DFT results

strontium ruthenium sulfide (Sr2RuS4) (space group No. 139) was studied in GGA-PBEsol, where its formation energy per atom equals -1.18 eV atom⁻¹.
Within r²SCAN, yttrium palladium selenide (YPd5Se) (space group No. 123) (+3% uniaxial deformation along [001], cell otherwise fixed) is found to have a mean nearest-neighbor separation of 2.693 Å, a shortest bond length from Pd to its first coordination sphere of 2.603 Å and a largest Pd–ligand distance in the first coordination shell of 2.934 Å.